Simulation summary

Within DFT-r2SCAN, the (110) surface of ZrRhCuIn in F-43m (11.3 Å film) is found to have a ⟨d_NN⟩ of 2.711 Å, a slab thickness d between the centres of the outermost atoms of 9.331 Å and a minimum distance between any two atoms of 2.622 Å.

Within r²SCAN+D3(BJ), an atomically thin sheet of Mo3Re2S10 in Cm (1 ML) is found to have a ⟨d_NN⟩ of 2.382 Å, a thickness between the outermost atoms of 3.213 Å, a length of lattice vector a of 3.148 Å and a b of 27.79 Å.

Within DFT-r2SCAN, the (11-20) facet of Ba2CuZn in R3m (4.5 Å thin film) is found to have a ⟨d_NN⟩ of 2.796 Å, a slab thickness d between the centres of the outermost atoms of 2.391 Å and a minimum distance between any two atoms of 2.418 Å.

The (0 1 0) facet of Ca3Pd in Pnma (9.6 Å thin film) was studied in DFT-r2SCAN, where its ⟨d_NN⟩ equals 2.954 Å, its slab thickness d between the centres of the outermost atoms equals 8.204 Å and its minimum distance between any two atoms equals 2.941 Å.